First-principles data

crystal & space group & system & theory & remark & result & experimental value \\
\hline
MnGa & No. 166 & - & r2SCAN+rVV10 & doubtful: it includes the strain energy of another functional's geometry & formation energy -0.19 eV per atom & - \\
VWMoGe6 & No. 42 & (1 0 0)-oriented surface, 9.3 Å thick layer & WC & - & magnetic moment 0.12 μB per atom & - \\
Ba4La3YTe8 & No. 166 & Ca-for-Ba substitution (site 1 of 2), 1/8 substitution & r²SCAN & - & density of states within about 0.4 eV of the Fermi level 0.525 states/eV per atom & - \\
Mn3Ge & P63/mmc & Ag substituting for Ge, 25% Ag & HISS & - & density of states within about 0.4 eV of the Fermi level 0.384 states/eV per atom; spin polarisation near the Fermi level -35.43 %; net spin moment of the cell 44.36 μB; largest spin moment on one atom 3.784 μB & - \\
NaMoO3F & No. 11 & (0 1 0)-oriented surface, 3.7 Å thick layer & MS2 & doubtful: it includes the strain energy of another functional's geometry & surface energy 0.31 J/m² & - \\
LaTa2Ru3 & No. 123 & - & GGA-PBEsol & - & bulk modulus 177 GPa & - \\
MgCdTeS & Cm & - & r²SCAN & - & electron effective mass 0.19 electron masses & - \\
Ti4SiC2S & No. 187 & (11-20)-oriented surface, 4.6 Å thick layer & r²SCAN & - & work function 3.68 eV & - \\
Sc2SbS & R-3m & Se substituting for S, 1 in 7 & GGA-PBEsol & - & substitution energy 0.55 eV & - \\
LaPdGeN & No. 129 & (1 0 0)-oriented surface, 5.9 Å thick layer & GGA-PBEsol & - & surface energy 1.22 J/m² & - \\
NbMo3Se6Te2 & P3m1 & neutral Mo-on-Se antisite (site 4 of 6), 36-atom cell & rVV10 & doubtful: the cells may differ in a second way, such as a distortion that only some of them made, so their differences needn't come from the stated change & density of states within about 0.4 eV of the Fermi level 0.218 states/eV per atom & - \\
Ta2Nb4As3P3 & No. 8 & neutral P-on-As antisite (next to 2 Nb and 4 Ta), supercell size: 36 atoms & r²SCAN & - & density of states within about 0.4 eV of the Fermi level 0.227 states/eV per atom & - \\
SnGe8Si & R3m & - & GGA-PBEsol & doubtful: it relaxed to a cell whose proportions differ from the given one's by over 8% & density of states within about 0.4 eV of the Fermi level 0.071 states/eV per atom & - \\
AlB6N7 & No. 5 & neutral missing N atom (site 3 of 4), 56-atom cell, chemical potentials of the pure elements & mBEEF & doubtful: it includes the strain energy of another functional's geometry & formation energy 7.69 eV & - \\
Sr2LaF8 & No. 71 & - & r2SCAN+SOC & - & density of states within about 0.4 eV of the Fermi level 0.461 states/eV per atom & - \\
ScTiO & No. 129 & - & HSE & doubtful: it includes the strain energy of another functional's geometry & formation energy -1.99 eV per atom & - \\
Mg4Zn3O7 & No. 166 & In-for-Zn substitution (site 1 of 2), 16.7% In-doped & r²SCAN & doubtful & net spin moment of the cell 0.156 μB; largest spin moment on one atom 0.045 μB & - \\
Mn2CuAs2O8 & No. 2 & (0 0 1)-oriented surface, 18.5 Å thick layer & HSE & doubtful: it includes the strain energy of another functional's geometry & surface energy 0.33 J/m² & - \\
chalcopyrite zinc tin phosphide & No. 122 & N-for-P substitution, 1/16 substitution & HSE & - & calculated widest gap near the Fermi level 1.164 eV; calculated gap between filled and empty levels 1.164 eV & undoped ZnSnP2 (I-42d): band gap 1.66 eV \\
Ba4GaO & No. 31 & (1 1 0)-oriented surface, 12.4 Å thick layer & r²SCAN & - & surface energy 0.42 J/m² & - \\
Y2PdGa7 & No. 115 & - & vdW-DF3-opt1 & - & density of states within about 0.4 eV of the Fermi level 0.320 states/eV per atom & - \\
YSc2RhAl3Si2 & No. 38 & neutral missing Rh atom, supercell size: 36 atoms & r²SCAN & - & density of states within about 0.4 eV of the Fermi level 0.369 states/eV per atom & - \\
Pd2P & No. 225 & - & HSE & - & density of states within about 0.2 eV of the Fermi level 0.521 states/eV per atom; mean Fermi velocity 7.589 10⁵ m/s & - \\
Pd3In & No. 221 & Pt-for-In substitution, 25% Pt-doped & LAK & - & density of states within about 0.4 eV of the Fermi level 0.795 states/eV per atom & - \\
PtPdCu2 & No. 225 & (1 1 0)-oriented surface, 10.5 Å thick layer & LDA & doubtful: it includes the strain energy of another functional's geometry & surface energy 1.99 J/m² & - \\
WPd7 & No. 139 & - & r²SCAN & - & density of states within about 0.4 eV of the Fermi level 0.758 states/eV per atom & - \\
HfTi2AlN & Cmcm & - & vdW-DF3-opt2 & - & density of states within about 0.4 eV of the Fermi level 0.585 states/eV per atom & - \\
LaPtAlSi2 & No. 107 & neutral missing La atom, supercell size: 45 atoms & r2SCAN-L & - & density of states within about 0.4 eV of the Fermi level 0.335 states/eV per atom & - \\
Nb2AlC MAX phase & - & Sn-for-Al substitution, 25% Sn-doped & PBEsol+DMFT & - & largest lasting moment of a d shell in the paramagnet 0.083 μB; largest instantaneous moment of a d shell 1.703 μB & - \\
gamma-manganese selenide & - & (10-10)-oriented surface, 7.2 Å thick layer & GGA-PBEsol & not the ground state; doubtful: the k-mesh, or the interpolation on it, may be too coarse & magnetic moment 2.47 μB per atom & - \\
Cd4ZnO5 & R3m & (11-20) surface, 3.5 Å film & vdW-DF-C09 & - & electron affinity 4.04 eV & - \\
IrIn5 & Pmma & neutral In vacancy (site 1 of 4), 24-atom cell & r2SCAN+SOC & - & density of states within about 0.4 eV of the Fermi level 0.431 states/eV per atom & - \\